Simulation summary

HSE06-D3(BJ)//r2SCAN+rVV10 predicts that the reaction Hf* + 4 F* + 4 CH4(g) → Hf(CH3)4(g) + 4 HF(g) at the added Hf atom (originally bonded to 6 F) on HfF$_{4}$(100) with a single HfF$_{4}$ unit added (1.52 nm² cell) (remark: r2SCAN+rVV10 missed its lab check on which materials etch) has a ΔE$_{rxn}$ per atom removed (overall reaction) of 11.04 eV. HSE06-D3(BJ)//r2SCAN+rVV10 gives the etch reaction ZrF4(s) + 2 iPrOH(g) → ZrF2(OiPr)2(g) + 2 HF(g) of ZrF$_{4}$ (bulk) (C2/c) (remark: only r2SCAN+rVV10 has a lab check's verdict) a ΔE$_{rxn}$ per atom removed (overall reaction) of 2.93 eV. r2SCAN+rVV10 predicts that the etch reaction CuCl2(s) + HI(g) → CuClI(g) + HCl(g) of bulk CuCl2 (C2/m) has a ΔE$_{rxn}$ per atom removed (overall reaction) of 1.59 eV. rev-vdW-DF2//r2SCAN+rVV10 predicts that the reaction In* + 3 F* + 2 Ga(NMe2)3(g) → In vacancy + InF(NMe2)2(g) + 2 GaF(NMe2)2(g) at a top In atom (originally bonded to 3 O and 3 F) on F-covered bixbyite In$_{2}$O$_{3}$(111) with 3.4 F atoms per nm² (1.78 nm² cell) (remark: r2SCAN+rVV10 missed its lab check on which materials etch) has a ΔE$_{rxn}$ per atom removed (overall reaction) of 4.98 eV. RPBE//r2SCAN+rVV10 gives the reaction Zr* + 4 F* + 2 HCl(g) → Zr vacancy + ZrF2Cl2(g) + 2 HF(g) at a top Zr atom (originally bonded to already come out onto the surface, 6.4 Å from its site, and has 6 F) on F-terminated m-ZrO$_{2}$($\bar{1}$11) (18.0 F nm⁻²) (in a rebuilt form of the surface, 1.33 nm² cell) (remark: r2SCAN+rVV10 missed its lab check on which materials etch; the surface has many rebuilt forms, and lower ones may exist; the surface is metastable, as it has a lower form) a ΔE$_{rxn}$ per atom removed (overall reaction) of 1.38 eV. rev-vdW-DF2//r2SCAN+rVV10 gives the reaction Ga* + 3 F* + Al(CH3)3(g) → Ga vacancy + GaF2(CH3)(g) + AlF(CH3)2(g) at a top Ga atom (originally bonded to 3 F and 2 O) on fluorinated (010)-oriented beta-phase Ga$_{2}$O$_{3}$, fluorine areal density 11.6×10¹⁴ cm⁻² (1.37 nm² cell) (remark: r2SCAN+rVV10 missed its lab check on which materials etch; the surface is metastable, as it has a lower form) a ΔE$_{rxn}$ per atom removed (overall reaction) of 2.35 eV. HSE06-D3(BJ)//r2SCAN+rVV10 predicts that the reaction Al* + 3 F* + PMe3(g) → Al vacancy + AlF3(PMe3)(g) at a top Al atom (originally bonded to 2 O and 2 F) on non-crystalline Al$_{2}$O$_{3}$ with 7.2 F atoms per square nanometre (1.11 nm² cell) (remark: not checked against measurements; one patch of a glass that a learned potential made; the surface is metastable, as it has a lower form) has a ΔE$_{rxn}$ per atom removed (overall reaction) of 1.54 eV. RPBE//r2SCAN+rVV10 predicts that the reaction Sr* + 2 F* + 2 CH4(g) → Sr vacancy + Sr(CH3)2(g) + 2 HF(g) at a top Sr atom (originally bonded to 7 F) on SrF$_{2}$ surface with (111) orientation (1.29 nm² cell) (remark: r2SCAN+rVV10 missed its lab check on which materials etch) has a ΔE$_{rxn}$ per atom removed (overall reaction) of 10.45 eV. HSE06-D3(BJ)//r2SCAN+rVV10 predicts that the reaction Al* + 3 F* + 3 SiH4(g) → Al vacancy + AlH3(g) + 3 SiH3F(g) at a top Al atom (originally bonded to 5 F) on α-AlF3(11-20) (1.39 nm² cell) (remark: r2SCAN+rVV10 missed its lab check on which materials etch) has a ΔE$_{rxn}$ per atom removed (overall reaction) of 5.73 eV. rev-vdW-DF2//r2SCAN+rVV10 predicts that the reaction Ni* + 2 Cl* + 2 HCOOH(g) → Ni vacancy + Ni(HCOO)2(g) + 2 HCl(g) at a top Ni atom (originally bonded to 5 Cl) on NiCl$_{2}$ surface with (10$\bar{1}$4) orientation (1.44 nm² cell) (remark: r2SCAN+rVV10 missed its lab check on which materials etch; another spin state is close in energy) has a ΔE$_{rxn}$ per atom removed (overall reaction) of 3.42 eV. rev-vdW-DF2//r2SCAN+rVV10 predicts that the reaction La* + 3 F* + 3 Sn(acac)2(g) → La vacancy + La(acac)3(g) + 3 SnF(acac)(g) at a top La atom (originally bonded to 9 F) on LaF$_{3}$ surface with (0001) orientation (1.33 nm² cell) (remark: r2SCAN+rVV10 missed its lab check on which materials etch) has a ΔE$_{rxn}$ per atom removed (overall reaction) of 4.09 eV. ωB97M-V//r2SCAN+rVV10 predicts that the etch reaction MgCl2(s) + 2 PEt3(g) → MgCl2(PEt3)2(g) of MgCl$_{2}$ (bulk) (R-3m) (remark: only r2SCAN+rVV10 has a lab check's verdict) has a ΔE$_{rxn}$ per atom removed (overall reaction) of 0.43 eV. ωB97M-V//r2SCAN+rVV10 predicts that the reaction In* + 3 F* + Si(CH3)3(OCH3)(g) → In vacancy + InF2(OCH3)(g) + SiF(CH3)3(g) at a top In atom (originally bonded to 6 F) on InF$_{3}$ surface with (01$\bar{1}$2) orientation (1.17 nm² cell) (remark: r2SCAN+rVV10 missed its lab check on which materials etch) has a ΔE$_{rxn}$ per atom removed (overall reaction) of 4.68 eV. rev-vdW-DF2//r2SCAN+rVV10 predicts that the reaction Hf* + 4 F* + 3 Zn(C2H5)2(g) → Hf vacancy + HfF(C2H5)3(g) + 3 ZnF(C2H5)(g) at a top Hf atom (originally bonded to 5 F and 1 O) on non-crystalline HfO$_{2}$ with 6.7 F atoms per square nanometre (1.19 nm² cell) (remark: r2SCAN+rVV10 missed its lab check on which materials etch; one patch of a glass that a learned potential made; the surface is metastable, as it has a lower form) has a ΔE$_{rxn}$ per atom removed (overall reaction) of 6.89 eV. r2SCAN+rVV10 predicts that the reaction Hf* + 4 F* + SiI4(g) → HfF3I(g) + SiFI3(g) at the added Hf atom (originally bonded to 6 F) on HfF$_{4}$(100) with a single HfF$_{4}$ unit added (1.52 nm² cell) (remark: this method missed its lab check on which materials etch) has a ΔE$_{rxn}$ per atom removed (overall reaction) of 1.86 eV. HSE06-D3(BJ)//r2SCAN+rVV10 gives the reaction Al* + 3 F* + 2 SiH4(g) → Al vacancy + AlH2F(g) + 2 SiH3F(g) at a top Al atom (originally bonded to 4 F and 2 O) on amorphous AlOF model (in a rebuilt form of the surface, 1.39 nm² cell) (remark: r2SCAN+rVV10 missed its lab check on which materials etch; one site of one small amorphous model) a ΔE$_{rxn}$ per atom removed (overall reaction) of 6.39 eV.